Calculated properties

crystal	space group	method	remark	calculated energy gap [eV]
Ag5Zn4Ga2	C2/m, no. 12	r2SCAN meta-GGA	-	0.00
WN (tungsten mononitride)	Pnma, no. 62	HSE06 hybrid DFT	-	0.00
Y5Cu3	P-1, no. 2	r2SCAN meta-GGA	-	0.00
C4H7BrINS2	Cc	HSE06 hybrid DFT	-	3.44
KBBr4	Pmn21, no. 31	HSE06 hybrid DFT	-	5.93
Ag2Sn	C2/m, no. 12	r2SCAN meta-GGA	-	0.00
C8H8DyNO9	P-1	HSE06 hybrid DFT	4f levels left out	3.84
NaEuTiNbO6F	Imma, no. 74	HSE06 hybrid DFT	-	2.29
TlNpBr5	C2/c, no. 15	r²SCAN+rVV10	-	1.28
C7H18N2	Cmc21, no. 36	HSE06 hybrid DFT	-	6.12
Ba2Bi2O5	P4/mmm, no. 123	HSE06 hybrid DFT	-	0.00
CsK2ZnH5	I4/mcm	HSE06 hybrid DFT	-	3.95
Tl2Zn3RuF12	R-3m, no. 166	HSE06 hybrid DFT	-	2.56
LiBiCoF6	P-31c	HSE06 hybrid DFT	-	5.02
CuPdAsSe2	Cmc21, no. 36	HSE06 hybrid DFT	-	0.00
C15H13N3O5	P-1, no. 2	HSE06 hybrid DFT	-	2.67